{"formula": "TiIrGe", "sg": "P-6m2, #187", "xc": "HSE06", "elastic stiffness c13 [GPa]": 84.71, "elastic stiffness c33 [GPa]": 382.9, "elastic stiffness c44 [GPa]": 63.92, "polycrystalline Poisson's ratio ν (Hill average)": 0.323, "longitudinal acoustic velocity (polycrystalline average) [km/s]": 5.372, "transverse wave speed c_T in a polycrystalline solid [km/s]": 2.745}
{"formula": "Cd2Zn2SSe3", "sg": "P3m1, #156", "xc": "r2SCAN", "elastic stiffness c13 [GPa]": 40.00, "elastic stiffness c33 [GPa]": 113.1, "elastic stiffness c44 [GPa]": 16.41, "polycrystalline Poisson's ratio ν (Hill average)": 0.345, "longitudinal acoustic velocity (polycrystalline average) [km/s]": 4.078, "transverse wave speed c_T in a polycrystalline solid [km/s]": 1.984}
{"formula": "LaNi2TaO6", "sg": "R3, #146", "xc": "PBEsol", "elastic stiffness c13 [GPa]": 103.0, "elastic stiffness c33 [GPa]": 179.8, "elastic stiffness c44 [GPa]": 56.64, "largest atomic spin magnetic moment [μ_B]": 1.315, "polycrystalline Poisson's ratio ν (Hill average)": 0.333, "longitudinal acoustic velocity (polycrystalline average) [km/s]": 5.263}
{"formula": "Pb4CaO5", "sg": "I4/m, #87", "xc": "r2SCAN", "elastic stiffness c13 [GPa]": 44.37, "elastic stiffness c33 [GPa]": 118.1, "elastic stiffness c44 [GPa]": 35.15, "polycrystalline Poisson's ratio ν (Hill average)": 0.269, "longitudinal acoustic velocity (polycrystalline average) [km/s]": 3.066, "transverse wave speed c_T in a polycrystalline solid [km/s]": 1.725}
{"formula": "Cd5OTe4", "sg": "I-4m2", "xc": "r2SCAN", "elastic stiffness c13 [GPa]": 40.02, "elastic stiffness c33 [GPa]": 54.23, "elastic stiffness c44 [GPa]": 13.28, "polycrystalline Poisson's ratio ν (Hill average)": 0.375, "longitudinal acoustic velocity (polycrystalline average) [km/s]": 3.316, "transverse wave speed c_T in a polycrystalline solid [km/s]": 1.484}
{"formula": "InAl4NSb4", "sg": "I-4", "case": "at 1 GPa", "xc": "r2SCAN", "elastic stiffness c13 [GPa]": 56.79, "elastic stiffness c33 [GPa]": 105.9, "elastic stiffness c44 [GPa]": 49.43, "polycrystalline Poisson's ratio ν (Hill average)": 0.280, "longitudinal acoustic velocity (polycrystalline average) [km/s]": 4.995, "transverse wave speed c_T in a polycrystalline solid [km/s]": 2.763}
{"formula": "Ni3Sn", "sg": "I4/mmm, #139", "xc": "PBEsol", "elastic stiffness c13 [GPa]": 166.8, "elastic stiffness c33 [GPa]": 241.7, "elastic stiffness c44 [GPa]": 95.31, "polycrystalline Poisson's ratio ν (Hill average)": 0.336, "longitudinal acoustic velocity (polycrystalline average) [km/s]": 5.368, "transverse wave speed c_T in a polycrystalline solid [km/s]": 2.666}
{"formula": "MnCo3Fe2Ni2", "sg": "P-4m2, #115", "xc": "LDA", "remark": "not the ground state; doubtful", "elastic stiffness c13 [GPa]": 178.2, "elastic stiffness c33 [GPa]": 342.5, "elastic stiffness c44 [GPa]": 184.5, "largest atomic spin magnetic moment [μ_B]": 2.115, "magnetocrystalline anisotropy energy (positive for an easy axis) [meV atom⁻¹]": 0.019, "magnetocrystalline anisotropy energy density (positive for an easy axis) [MJ/m³]": 0.299}
{"formula": "hexaiododisilane (SiI3)", "sg": "R-3, #148", "xc": "vdW-DF2", "elastic stiffness c13 [GPa]": 4.78, "elastic stiffness c33 [GPa]": 20.78, "elastic stiffness c44 [GPa]": 3.82, "polycrystalline Poisson's ratio ν (Hill average)": 0.276}
{"formula": "AuGaGeSe4", "sg": "I-4", "xc": "vdW-DF-C09", "elastic stiffness c13 [GPa]": 34.93, "elastic stiffness c33 [GPa]": 59.72, "elastic stiffness c44 [GPa]": 25.35, "polycrystalline Poisson's ratio ν (Hill average)": 0.300, "longitudinal acoustic velocity (polycrystalline average) [km/s]": 3.324, "transverse wave speed c_T in a polycrystalline solid [km/s]": 1.775}
{"formula": "Hf2CN4", "sg": "P-3m1, #164", "xc": "PBEsol", "elastic stiffness c13 [GPa]": 118.7, "elastic stiffness c33 [GPa]": 345.2, "elastic stiffness c44 [GPa]": 15.85, "polycrystalline Poisson's ratio ν (Hill average)": 0.413, "longitudinal acoustic velocity (polycrystalline average) [km/s]": 5.193, "transverse wave speed c_T in a polycrystalline solid [km/s]": 1.994}
{"formula": "KTl2TaSe4", "sg": "I-42m, #121", "case": "on the lattice of RbTl2TaSe4", "xc": "PBEsol", "elastic stiffness c13 [GPa]": 6.93, "elastic stiffness c33 [GPa]": 22.87, "elastic stiffness c44 [GPa]": 2.28, "polycrystalline Poisson's ratio ν (Hill average)": 0.381, "longitudinal acoustic velocity (polycrystalline average) [km/s]": 1.935, "transverse wave speed c_T in a polycrystalline solid [km/s]": 0.850}
{"formula": "MgAg2ZrSe4", "sg": "I-4", "xc": "HSE06", "elastic stiffness c13 [GPa]": 41.45, "elastic stiffness c33 [GPa]": 55.77, "elastic stiffness c44 [GPa]": 13.51, "polycrystalline Poisson's ratio ν (Hill average)": 0.393, "longitudinal acoustic velocity (polycrystalline average) [km/s]": 3.514, "transverse wave speed c_T in a polycrystalline solid [km/s]": 1.477}
{"formula": "LiTaTe2", "sg": "P63/mmc", "xc": "PBEsol", "elastic stiffness c13 [GPa]": 36.07, "elastic stiffness c33 [GPa]": 78.69, "elastic stiffness c44 [GPa]": 35.74, "polycrystalline Poisson's ratio ν (Hill average)": 0.234, "longitudinal acoustic velocity (polycrystalline average) [km/s]": 3.564, "transverse wave speed c_T in a polycrystalline solid [km/s]": 2.101}
{"formula": "MnPd2PtNi4", "sg": "P4/mmm, #123", "xc": "PBEsol", "elastic stiffness c13 [GPa]": 165.7, "elastic stiffness c33 [GPa]": 256.2, "elastic stiffness c44 [GPa]": 122.8, "largest atomic spin magnetic moment [μ_B]": 3.494, "polycrystalline Poisson's ratio ν (Hill average)": 0.310, "longitudinal acoustic velocity (polycrystalline average) [km/s]": 5.228}
{"formula": "Sr2Ca2Sb2S", "sg": "I4/mmm, #139", "xc": "PBEsol", "elastic stiffness c13 [GPa]": 14.38, "elastic stiffness c33 [GPa]": 93.31, "elastic stiffness c44 [GPa]": 18.71, "polycrystalline Poisson's ratio ν (Hill average)": 0.233, "longitudinal acoustic velocity (polycrystalline average) [km/s]": 4.388, "transverse wave speed c_T in a polycrystalline solid [km/s]": 2.589}
{"formula": "aluminum sulfide (Al2S3)", "sg": "I41md, #109", "xc": "PBEsol", "elastic stiffness c13 [GPa]": 12.52, "elastic stiffness c33 [GPa]": 53.03, "elastic stiffness c44 [GPa]": 20.78, "polycrystalline Poisson's ratio ν (Hill average)": 0.245, "longitudinal acoustic velocity (polycrystalline average) [km/s]": 5.152, "transverse wave speed c_T in a polycrystalline solid [km/s]": 2.993}
{"formula": "CaTaNO2", "sg": "P4/mmm, #123", "xc": "PBEsol", "elastic stiffness c13 [GPa]": 94.49, "elastic stiffness c33 [GPa]": 453.6, "elastic stiffness c44 [GPa]": 97.01, "polycrystalline Poisson's ratio ν (Hill average)": 0.260, "longitudinal acoustic velocity (polycrystalline average) [km/s]": 7.343, "transverse wave speed c_T in a polycrystalline solid [km/s]": 4.182}
{"formula": "LiZnBN2", "sg": "I-4m2, #119", "xc": "PBEsol", "elastic stiffness c13 [GPa]": 82.85, "elastic stiffness c33 [GPa]": 231.9, "elastic stiffness c44 [GPa]": 11.35, "polycrystalline Poisson's ratio ν (Hill average)": 0.374, "longitudinal acoustic velocity (polycrystalline average) [km/s]": 6.601, "transverse wave speed c_T in a polycrystalline solid [km/s]": 2.958}
{"formula": "VCoSi", "sg": "R-3m", "xc": "HSE06", "elastic stiffness c13 [GPa]": 145.5, "elastic stiffness c33 [GPa]": 321.0, "elastic stiffness c44 [GPa]": 115.5, "polycrystalline Poisson's ratio ν (Hill average)": 0.299, "longitudinal acoustic velocity (polycrystalline average) [km/s]": 7.517, "transverse wave speed c_T in a polycrystalline solid [km/s]": 4.026}
{"formula": "Sr2AsBr", "sg": "R-3m, #166", "xc": "LDA", "elastic stiffness c13 [GPa]": 27.44, "elastic stiffness c33 [GPa]": 48.08, "elastic stiffness c44 [GPa]": 26.03, "polycrystalline Poisson's ratio ν (Hill average)": 0.259, "longitudinal acoustic velocity (polycrystalline average) [km/s]": 3.861, "transverse wave speed c_T in a polycrystalline solid [km/s]": 2.202}
{"formula": "TiRuIr2", "sg": "P4/mmm", "xc": "r2SCAN", "elastic stiffness c13 [GPa]": 234.8, "elastic stiffness c33 [GPa]": 441.8, "elastic stiffness c44 [GPa]": 212.2, "polycrystalline Poisson's ratio ν (Hill average)": 0.281, "longitudinal acoustic velocity (polycrystalline average) [km/s]": 5.731, "transverse wave speed c_T in a polycrystalline solid [km/s]": 3.162}
{"formula": "Ti3CrTe6", "sg": "R-3", "xc": "r2SCAN", "elastic stiffness c13 [GPa]": 25.12, "elastic stiffness c33 [GPa]": 64.40, "elastic stiffness c44 [GPa]": 27.94, "largest atomic spin magnetic moment [μ_B]": 3.738, "polycrystalline Poisson's ratio ν (Hill average)": 0.227, "longitudinal acoustic velocity (polycrystalline average) [km/s]": 3.642}
{"formula": "TaRh", "sg": "P4/mmm, #123", "xc": "r2SCAN", "elastic stiffness c13 [GPa]": 188.7, "elastic stiffness c33 [GPa]": 417.6, "elastic stiffness c44 [GPa]": 112.9, "polycrystalline Poisson's ratio ν (Hill average)": 0.349, "longitudinal acoustic velocity (polycrystalline average) [km/s]": 4.976, "transverse wave speed c_T in a polycrystalline solid [km/s]": 2.397}